{"compound": "KTiSnCl6", "space_group": "C2/c", "method": "r²SCAN+U+rVV10", "magnetic moment at the Ti site [μ_B]": 0.84}
{"compound": "AgPd(BF4)2", "space_group": "C2/m", "method": "r²SCAN", "energy above the convex hull [meV atom⁻¹]": 74, "cohesive energy (E_coh) [eV atom⁻¹]": 4.56, "ρ_calc [g/cm³]": 3.78}
{"compound": "tetragonal Cu4Sr2GeP3", "space_group": "P-4m2, tetragonal", "method": "r²SCAN", "ε2^inter(3 eV)": 11, "ε2^inter(5 eV)": 8.6}
{"compound": "U4As3N4", "space_group": "Amm2", "method": "r²SCAN", "E_f [eV atom⁻¹]": -1.45}
{"compound": "orthorhombic CdSrBaAsP", "space_group": "Cmc21, orthorhombic", "method": "r²SCAN+rVV10 shifted to the HSE06 gap", "index of refraction along a at a wavelength of 589 nm": 3.56, "refractive index along the b axis at 589 nm": 3.73, "refractive index for 589 nm light polarised parallel to the c-axis": 3.46}
{"compound": "orthorhombic GaPt3La2", "space_group": "Fmmm, orthorhombic", "method": "r²SCAN", "spectral reflectance R(λ) at 450 nm [%]": 46, "spectral reflectance R(λ) at 550 nm [%]": 43, "spectral reflectance R(λ) at 633 nm [%]": 46, "spectral reflectance R(λ) at 650 nm [%]": 47}
{"compound": "tetragonal MgLa2Te4", "space_group": "I-42d, tetragonal", "method": "r²SCAN+rVV10", "effective mass of electrons in the (001) plane [m0]": 0.86, "electron effective mass along [001] [m0]": 0.64}
{"compound": "rhombohedral VTiO3", "space_group": "R-3, rhombohedral", "method": "r²SCAN+U shifted to the HSE06 gap", "static refractive index n(0)": 2.80, "ion-clamped dielectric constant": 7.82, "index of refraction n for 589 nm light": 4.30, "optical birefringence (λ → ∞)": 0.113, "optical birefringence at 589 nm": 1.233, "photon energy at which the direct absorption coefficient reaches 1 μm⁻¹ [eV]": 1.91}
{"compound": "orthorhombic U3O8", "space_group": "Cmmm, orthorhombic", "method": "r²SCAN+U", "bulk elastic modulus [GPa]": 182}
{"compound": "CrTaMoO6", "space_group": "C2/c", "method": "r²SCAN+U", "nearest-neighbour Ta–O distance [Å]": 1.94, "nearest-neighbour Cr–O distance [Å]": 1.98, "nearest-neighbour Mo–O distance [Å]": 2.03}
{"compound": "tetragonal GaAgLa2", "space_group": "P4/mmm, tetragonal", "method": "r²SCAN", "saturation magnetization [T]": 0.052, "spin polarization at the Fermi level [%]": 26}
{"compound": "Ti2Pd2Cu2GaAl", "space_group": "P-4m2", "method": "r²SCAN", "σ_abs/V for a small spherical nanoparticle in water at λ = 400–700 nm [μm²/μm³]": 13, "σ_abs/V for a small spherical nanoparticle in water at λ = 700–1350 nm [μm²/μm³]": 5.4}
{"compound": "orthorhombic CuPt2Pd2", "space_group": "Immm, orthorhombic", "method": "r²SCAN", "unscreened Drude plasma energy [eV]": 4.96, "lowest bare plasma energy over all polarisations [eV]": 3.63, "plasmonic quality factor −ε1/ε2 at 633 nm": 0.87, "total solar absorptance of an opaque surface [%]": 25, "visible light transmission (VLT) through a 10 nm film [%]": 20, "hyperbolic window width [eV]": 0.00}
{"compound": "orthorhombic SnAl4S7", "space_group": "Pmn21, orthorhombic", "method": "r²SCAN", "shear modulus [GPa]": 19.5, "tensile modulus [GPa]": 46.5, "Poisson ratio (ν)": 0.19, "ρ_calc [g/cm³]": 2.62, "bulk modulus −V(∂P/∂V) [GPa]": 24.9, "universal anisotropy index A^U": 0.37}
{"compound": "tetragonal AmFrCl3", "space_group": "I4/mcm, tetragonal", "method": "r²SCAN+rVV10 shifted to the HSE06 gap", "index of refraction at 589 nm for light polarized perpendicular to the c-axis": 1.97, "refractive index for 589 nm light polarised parallel to the c-axis": 2.00}
{"compound": "monoclinic PmPrTl2S4", "space_group": "P2/m, monoclinic", "method": "r²SCAN+rVV10 shifted to the HSE06 gap", "static refractive index n(0)": 2.58, "ion-clamped dielectric constant": 6.65, "index of refraction n for 589 nm light": 2.77, "optical birefringence (λ → ∞)": 0.027, "optical birefringence at 589 nm": 0.036, "photon energy at which the direct absorption coefficient reaches 1 μm⁻¹ [eV]": 2.98}
{"compound": "trigonal Ga2Ir2AcLi", "space_group": "P-3m1, trigonal", "method": "r²SCAN", "DOS at EF with SOC [per eV per atom]": 0.35}
{"compound": "rhombohedral UNa2KF6", "space_group": "R3, rhombohedral", "method": "r²SCAN+U", "magnetic moment at the U site [μ_B]": 2.46}
{"compound": "Ni2IrTe6", "space_group": "P-31m", "method": "r²SCAN+rVV10", "DOS at EF with SOC [per eV per atom]": 0.37}
{"compound": "tetragonal WCrCoO6", "space_group": "P42nm, tetragonal", "method": "HSE", "largest absolute integrated magnetization in any Cr atomic sphere [μ_B]": 2.40}
{"compound": "orthorhombic HfGd2O5", "space_group": "Pnma, orthorhombic", "method": "r²SCAN", "average QTAIM atomic volume of Gd [Å^3]": 14.7, "average QTAIM atomic volume of Hf [Å^3]": 11.6, "average QTAIM atomic volume of O [Å^3]": 15.3}
{"compound": "VPd3", "space_group": "Pm-3m", "method": "r²SCAN", "theoretical band gap Eg [eV]": 0.00}
{"compound": "Pd2InSb", "space_group": "P21/c", "method": "r²SCAN", "per-atom electron population of the occupied Sb(5s) states": 1.6, "normalized first moment of the occupied Sb 5s projected density of states about EF [eV]": -9.78, "per-atom electron population of the occupied Sb(5p) states": 3.2, "normalized first moment of the occupied Sb 5p projected density of states about EF [eV]": -3.88}
{"compound": "monoclinic Tl3CmS3", "space_group": "P21/m, monoclinic", "method": "r²SCAN+rVV10 shifted to the HSE06 gap", "static refractive index n(0)": 2.78, "ion-clamped dielectric constant": 7.75, "index of refraction n for 589 nm light": 3.19, "optical birefringence (λ → ∞)": 0.060, "optical birefringence at 589 nm": 0.147, "photon energy at which the direct absorption coefficient reaches 1 μm⁻¹ [eV]": 2.24}